The reaction O-Ni(EtCp)* + H2O → O-Ni(OH)* + EtCpH (co-reactant's ligand exchange; following O-H* + Ni(EtCp)2 → O-Ni(EtCp)* + EtCpH; the grafted Ni is bonded to one O and one OH of the surface) on hydroxylated (101) surface of α-cristobalite SiO2, 4.9 OH nm⁻², all single silanols (in-plane supercell area 1.63 nm²) was studied in RPBE//r²SCAN+rVV10 (remark: not checked against measurements), where its adsorption energy before reaction, E(adsorbed) − E(separated) equals -0.44 eV, its reaction energy after desorption of the gaseous product, relative to the separated reactants equals 0.39 eV, its E(adsorbed products) − E(separated reactants), before desorption equals 0.45 eV and its desorption energy of the gaseous product equals -0.06 eV.

wz-GaN:Zn,W with 25% Zn and 8.33% W as percentages of all cation sites (σ = 0, Ga32Zn12W4N48 SQS (one configuration), lowest path found for P reversal of 48 f.u., no constraint on the path) was studied in HSE06 on r²SCAN+rVV10 geometries (remark: not checked against measurements), where its ΔE_sw (switching barrier) equals 95.6 meV per formula unit.

Within r²SCAN+rVV10, (0001)-oriented wurtzite-type Al0.86B0.14N between N-terminated WN(0001) electrodes at zero bias (8 cation monolayers, ordered supercell with zigzag chains of the less abundant cation, NiAs-type WN strained to match the film in-plane, atomically abrupt single-domain model, layers indexed from the P-tail interface) (remark: not checked against measurements; the electrode is strained by up to 5.5%; an electrode reconstructed) is found to have an out-of-plane polar off-centering of cations relative to anions in cation plane 1 of 0.41 angstrom, an out-of-plane polar off-centering of cations relative to anions in cation plane 2 of 0.54 angstrom, an out-of-plane polar off-centering of cations relative to anions in cation plane 3 of 0.56 angstrom, an out-of-plane polar off-centering of cations relative to anions in cation plane 4 of 0.56 angstrom, an out-of-plane polar off-centering of cations relative to anions in cation plane 5 of 0.56 angstrom and an out-of-plane polar off-centering of cations relative to anions in cation plane 6 of 0.56 angstrom.

Within DFT-r2SCAN, wz-Al0.67Sc0.33N:Mg,Si with 4.17% Mg and 4.17% Si as percentages of all cation sites (σ = 0, Al28Sc16Si2Mg2N48 SQS (one configuration), homogeneous P reversal, wurtzite → h-BN-like → inverted wurtzite) (remark: the same calculation in r2SCAN+rVV10 missed its lab check; real films switch at far lower fields) is found to have an ideal coercive field from the steepest point of the switching energy profile, forward of 13.0 MV/cm and an E_c,int from the path's maximum slope, backward direction of 13.4 MV/cm.

An added P atom (bonded to 1 Si at 2.33 Å and 2 Ge at 2.35 Å; 0.5 Å into the Si0.75Ge0.25 from the Si0.75Ge0.25/SiO2 interface at the channel's lower face) at a Si dangling bond (backed by two Ge and one Si) with P in place of the Si (charge 0; 0.5 Å into the Si0.75Ge0.25 from the Si0.75Ge0.25/SiO2 interface at the channel's lower face) in a stack of HfO2/SiO2 on strained Si0.75Ge0.25(001) with the in-plane lattice constant of Si was studied in HSE06 ΔSCF (remark: atoms' shifts narrowly missed their lab check; one small model of the interface; the alloy is an ordered stand-in), where its phosphorus 2p3/2 core-electron binding energy (ref. Si0.75Ge0.25 VBM, single-line experimental calibration) equals 128.43 eV.

an additional Ti atom in carbon-doped oxide (SiCOH) with one methyl per Si atom (charge state 0, ground-state site in each structural model, averaged over models) was studied in DD-PBE0 on r²SCAN geometries (remark: not checked against measurements; the glass is a bond-switching model; this method may prefer other sites), where its solution energy relative to an isolated Ti atom equals -1.67 eV.

Within DFT-HSE06, the Ca–F complex (Ca_Zr–F_O) in baddeleyite (ZrO2) (charge 0, spin 1/2, on the O site with 3 Zr at a mean 2.09 Å, about C1 symmetry, nucleus: Zr with 7 O at 2.04 to 2.35 Å, 2.06 Å from the atom with the most spin) (remark: this charge is never the stable one) is found to have a ⁹¹Zr nuclear quadrupole coupling constant (NQCC) of 25.3 MHz, a quadrupole asymmetry parameter of 0.38, a spin-up minus spin-down electron count in the atom's Voronoi cell of -0.018 electrons, a s-projected spin magnetization within the atom's PAW sphere of -0.003 electrons, a net p-electron spin within the atom's projector augmented-wave sphere of -0.001 electrons and a d-orbital spin population in the atom's PAW sphere of -0.013 electrons.

Within ωB97M-V/SMD//B3LYP-D4 with no outer waters, GaF3(OH)(H2O)⁻ (aq) (trigonal-bipyramidal geometry, singlet state) is found to have an IAO charge on Ga of 1.43 e, a mean partial charge per fluorine ligand in the intrinsic atomic orbital basis of -0.67 e, a partial charge on the hydroxide ligand from intrinsic atomic orbital analysis of -0.57 e, a sum of IAO atomic charges over the coordinated water molecule of 0.14 e and a q_IAO(most positive H) of 0.427 e.

Within r²SCAN+rVV10, a loss peak (mostly the Ge-H stretch of GeH bonded to three Si) in the infrared difference spectrum (after less before, reacting groups only, field normal to the surface, 20 cm-1 line width) of the step Cl* + H* → HCl(g) (at two top atoms that face each other across a trough (Ge-Cl and Ge-H)) on otherwise H-covered Si(110) (1.3 nm² cell) (remark: not checked against measurements; the product may have lower forms) is found to have a per-cell reduction in infrared intensity I_IR, from peak height as a single-line equivalent of 8.8 km/mol.

the gas-phase dissociative electron attachment e⁻ + As(iPr)3 → As(iPr)2⁻ + iPr was studied in r²SCAN-D4//ωB97X-D3(BJ) (remark: not checked against measurements), where its 0 K thermochemical threshold energy equals 1.26 eV.

An In atom (with a share of the trapped electrons; neighbours O at 2.17, 2.22, 2.26, 2.29 and 2.34 Å; nearest metal In at 2.86 Å; 1.82 Å from the defect) at an O vacancy with one H 2.8 Å away (charge -1; as H on metal; the missing O was bonded to 3 In; the metals nearest to the vacant site are In at 1.6 Å, In at 1.8 Å, In at 2.3 Å, In at 3.2 Å and Ga at 3.6 Å) in amorphous oxide with a metal composition of In:Ga:Zn = 3:1:1 was studied in LAK ΔSCF on r²SCAN geometries (remark: not checked against measurements; a learned potential made the glass; it may ionize in a larger cell; metals trap two of the electrons, and in HSE06 such forms are almost never as stable as charge +1; without the cell's charged background, about 0.2 eV higher per unit of positive charge), where its E_B(In 3d) − ⟨E_B(In 3d, defect-free film)⟩ equals -0.36 eV.

Within DFT (LDA), (Zn, W)-codoped t-ZrO2 (P42/nmc) with dopants on 6.25% and 6.25% of cation sites, respectively (relaxed lattice parameters and positions (zero stress), one Zr28Zn2W2O64 SQS, no configurational averaging) (remark: the same calculation in r2SCAN+rVV10 missed its lab check) is found to have a total energy relative to the ferroelectric orthorhombic phase (Pca21) of 2.1 meV per formula unit.

Within DFT-r2SCAN, cleavage through a sheet of Pd on Ir sites in the (111) plane of Ir (Fm-3m) (3.91 Pd per nm² or 1 per 4 primitive cells of the plane, neutral cell, cut between atomic planes 2.22 Å apart, with Pd in the crystal before cleaving) is found to have a QTAIM atomic charge q(Pd) of 0.07 e, a closest Pd-Ir contact of 2.718 angstrom and a length increase ΔL perpendicular to the sheet of 0.03 angstrom.

Within rev-vdW-DF2, the reaction Hf(cyclo[CCHCHCHCH])CpCl* → Hf(cyclo[CCHCHCHCH])Cl* + (Cp)* on Hf/N-terminated HfN(100) is found to have a Hf-C separation at the saddle point for the dissociating bond of 2.63 angstrom, a ν‡ (magnitude of the imaginary frequency, fixed slab) of 60 cm-1, a net atomic Bader charges summed over the adsorbate in the transition state of -1.06 e and a ZPE difference between transition state and initial state of -0.03 eV.

Within DFT-HSE06, Sc substituting for Ti (Sc_Ti) in anatase (TiO2) (charge 0, spin 1/2, about C2v symmetry, nucleus: O with 3 Ti at 1.92 to 2.00 Å, 2.69 Å from the atom with the most spin, mean of 4 alike) (remark: a lower, rearranged state exists) is found to have a net p-electron spin within the atom's projector augmented-wave sphere of 0.034 electrons.

Within RPBE//rev-vdW-DF2, HCHO(ads) → HCO(ads) + H(ads) on Ru(0001) at a Cl precoverage of 5.9 nm⁻² (slab cell with a surface area of 1.02 nm²) is found to have an activation energy (E_a) relative to the adsorbed reactant state of 0.17 eV, an activation barrier for the back reaction starting from separately adsorbed products of 0.68 eV and a transition-state energy relative to that on the clean surface, both referenced to the gas phase of 0.65 eV.